Calculated properties

r2SCAN+rVV10 gives the (10-16) surface of LiBa2Sr2BiTe3 in P63/mmc a specific surface energy of 0.66 J m-2.
DFT-r2SCAN gives TaO2F in #123 a formation energy of -3.25 eV atom⁻¹.
G₀W₀@r2SCAN (with r2SCAN's spin-orbit coupling added) predicts that BaHgTe2 in I4/mcm has a theoretical direct QP gap (G₀W₀+SOC) of 1.40 eV and a theoretical difference between the direct and fundamental band gaps (G0W0+SOC) of 0.36 eV.
r2SCAN+rVV10 predicts that Lu14ZrTe18 in P1 has a cell volume per atom of 28.7 A^3/atom.
G0W0 with spin-orbit coupling predicts that Ca4GeI4 in #12 has a theoretical E_gap of 1.69 eV.
DFT-HSE06 gives MgB2F8 in #12 a theoretical E_gap of 10.82 eV.
DFT-HSE06 gives stannite ZnCu2SiTe4 in #121 a net magnetization of 0.00 μB per atom.
DFT-r2SCAN gives BeMgSi2As4 in #82 a net magnetization of 0.00 μB per atom.